| formula | space group | theory | remark | K/μ | longitudinal sound velocity [km s⁻¹] | speed of sound (transverse waves) [km s⁻¹] | Debye sound velocity vD [km s⁻¹] | θD [K] | minimum phonon thermal conductivity [W m⁻¹ K⁻¹] |
|---|---|---|---|---|---|---|---|---|---|
| MgAu7 | Fm-3m | r2SCAN | metallic, and in good metals electrons carry most of the heat | 7.59 | 3.14 | 1.05 | 1.19 | 137 | 0.43 |
| rhombohedral lanthanum tungsten nitride | - | r2SCAN | - | 3.19 | 5.26 | 2.47 | 2.78 | 353 | 1.0 |
| Mn2GaS4 | Fd-3m | r2SCAN | metallic, and in good metals electrons carry most of the heat | 2.55 | 5.78 | 2.94 | 3.29 | 367 | 0.91 |
| monoclinic tungsten manganese phosphide WMn2P12 | C2/c | r2SCAN | - | 1.15 | 8.09 | 5.13 | 5.64 | 690 | 1.7 |
| tetragonal MgHgSi2P4 | I-4 | r2SCAN | - | 1.99 | 5.85 | 3.21 | 3.58 | 387 | 0.90 |
| triclinic C19H20O4 | P1 | r²SCAN+rVV10 | - | 3.10 | 3.70 | 1.76 | 1.98 | 288 | 0.96 |
| Ca2IrInC | P4/mmm | r2SCAN | metallic, and in good metals electrons carry most of the heat | 1.78 | 4.72 | 2.68 | 2.97 | 324 | 0.75 |
| hexagonal Zr6GaSn2 intermetallic | P-62m | r2SCAN | metallic, and in good metals electrons carry most of the heat | 1.78 | 5.29 | 3.00 | 3.34 | 353 | 0.79 |